First-principles data

harmonic transition-state theory on rev-vdW-DF2 run on the reaction CH3CH2OH* → CH2CH2OH* + H* on Mo(110) precovered with 5.3 Br per nm², 1.12 nm² cell (remark: this method missed its lab check on clean surfaces' barriers; any barrier to entering the layer is left out) finished: log10(reaction probability per collision from the gas) at 300 °C, site blocking by the layer ignored = -6.2
harmonic transition-state theory on RPBE//rev-vdW-DF2 run on the reaction Ru(chd)(CO)3* → Ru(chd)(CO)2* + CO* on Ru(0001) precovered with 7.5 NH per nm², 1.59 nm² cell, chd: 1,3-cyclohexadiene (remark: may be too fast, as any rise to the separated fragments isn't counted) finished: log10(reaction probability per collision from the gas) at 300 °C, site blocking by the layer ignored = -9.0